First-principles data

## CHCC adsorbed on Mo(110)
RPBE//rev-vdW-DF2 results
remark: the same calculation in rev-vdW-DF2 missed its lab check
formation energy (against CH4(g) and H2(g)): 3.63 eV

## CH₃N(C)CH₂CH₂N(C)CH₂(ads) on CoAl(110) with Al/Co termination
rev-vdW-DF2 results
remark: this method missed its lab check
formation energy (against CH4(g), NH3(g) and H2(g)): 6.13 eV

## CHCC adsorbed on Co/Si-terminated CoSi2(110)
RPBE//rev-vdW-DF2 results
remark: the same calculation in rev-vdW-DF2 missed its lab check
formation energy (against CH4(g) and H2(g)): 5.31 eV

## SiF₃ on the silicon-terminated PtSi(011) surface, Miller index referred to axes b < a < c
optB88-vdW//rev-vdW-DF2 results
remark: the same calculation in rev-vdW-DF2 missed its lab check
formation energy (against HF(g), SiH4(g) and H2(g)): -4.86 eV

## O-site N dopant in low-density a-InGaZnO₄ (4.75 g/cc), at an O site originally bonded to Ga at 1.86 Å, Ga at 1.89 Å, In at 2.23 Å, Fermi level at the conduction band minimum, against ½N2 and ½O2
r2SCAN meta-GGA results
remark: a learned potential made the glass; not checked against measurements, and a related check on crystals missed; one site in one model
formation energy (charge -1): 3.66 eV

## CH3CHOH adsorbed on Ru(0001)
optB88-vdW//rev-vdW-DF2 results
remark: the same calculation in rev-vdW-DF2 missed its lab check
formation energy (against CH4(g), H2O(g) and H2(g)): 1.26 eV

## IrO(CH2CHCHCH2) adsorbed on Ir(111)
r²SCAN+rVV10//rev-vdW-DF2 results
remark: the same calculation in rev-vdW-DF2 missed its lab check
formation energy (against Ir(s), CH4(g), H2O(g) and H2(g)): 4.37 eV

## single F-for-O substitution in an amorphous oxide with cation composition In:Ga:Zn = 2:3:1, at an O site originally bonded to Ga at 1.84 Å, Ga at 1.85 Å, In at 2.16 Å, Fermi level at the conduction band minimum, against ½F2 and ½O2
HSE06 (relaxed in HSE06) results
remark: a learned potential made the glass; not checked against measurements; one site in one model
formation energy (charge +1): -0.06 eV

## single F-for-O substitution in an amorphous oxide with cation composition In:Ga:Zn = 3:2:1, at an O site originally bonded to Ga at 1.87 Å, Zn at 2.04 Å, Zn at 2.09 Å, In at 2.10 Å, Fermi level at the conduction band minimum, against ½F2 and ½O2
r2SCAN meta-GGA results
remark: a learned potential made the glass; not checked against measurements; one site in one model
formation energy (charge +1): -0.76 eV

## cyclo[CH2CH2CHCHCH] adsorbed on Si-terminated MnP-type RhSi(011) (axes b < a < c)
r²SCAN+rVV10//rev-vdW-DF2 results
remark: the same calculation in rev-vdW-DF2 missed its lab check
formation energy (against CH4(g) and H2(g)): 4.45 eV

## Ta(NH₂)(HF)F₄ adsorbed on the N termination of epsilon-TaN(101̄1)
r²SCAN+rVV10//rev-vdW-DF2 results
remark: the same calculation in rev-vdW-DF2 missed its lab check; some starts fell apart, so it may be short-lived
formation energy (against Ta(s), HF(g), NH3(g) and H2(g)): -9.71 eV

## amorphous gallium zinc oxide (1:2 Ga:Zn) with one O replaced by Cl, at an O site originally bonded to Ga at 1.92 Å, Zn at 1.96 Å, Zn at 1.99 Å, Zn at 2.09 Å, Fermi level at the conduction band minimum, against ½Cl2 and ½O2
DD-PBE0 results
remark: a learned potential made the glass; not checked against measurements; one site in one model; includes a lasting rearrangement of the glass
formation energy (charge +1): 1.85 eV
formation energy (charge -1): 2.00 eV

## an O vacancy near the interface of Al2O3 on 4H-SiC(0001), 4.8 Å into the amorphous Al2O3 from interface 1, the Si face, (0001), of 4H-SiC against Al2O3, at a site bonded to 4 Al, Fermi level at the VBM of 4H-SiC, against O2 molecules
HISS results
remark: one site in one model; not checked against measurements
formation energy (charge +1): 5.33 eV
formation energy (charge 0): 7.15 eV

## Ni(tmeda)(C2H4)Cl adsorbed on Al/Ni-terminated NiAl(110), tmeda: tetramethylethylenediamine
RPBE//rev-vdW-DF2 results
remark: the same calculation in rev-vdW-DF2 missed its lab check; a bond is so stretched that an adsorbate may be little more than its pieces; some starts fell apart, so it may be short-lived
formation energy (against Ni(s), CH4(g), NH3(g), HCl(g) and H2(g)): 9.73 eV

## tailed-C7 adsorbed on Rh(211), tailed-C7: a ring of six bare carbon atoms with a seventh on it
RPBE//rev-vdW-DF2 results
remark: the same calculation in rev-vdW-DF2 missed its lab check
formation energy (against CH4(g) and H2(g)): 13.91 eV

## oxygen interstitial defect in amorphous In-Ga-Zn oxide of metal composition In:Ga:Zn = 5:1:3, at a site where it rests at charge 0 as a peroxide ion, with O bonded to In at 2.17 Å, In at 2.21 Å, and O bonded to Zn at 2.00 Å, Zn at 2.07 Å, Zn at 2.19 Å, Fermi level at the conduction band minimum, against ½O2
DD-PBE0 results
remark: a learned potential made the glass; not checked against measurements, and a related check on crystals missed; a single hole may be bound too weakly; one site in one model
formation energy (charge -1): -0.32 eV